Simulation summary

crystal, space group, theory, result
Ba3La3InO9, R3, SevenNet-l3i5 (machine-learned potential), elastic modulus C44 13.32 GPa; Poisson's ratio ν_H in the Hill approximation 0.366; v_L (polycrystal) 4.588 km/s; polycrystalline shear wave velocity 2.108 km/s; Debye temperature from elastic constants 263.9 K
AlAuZn₂, #123, r2SCAN, calculated band-gap energy 0.00 eV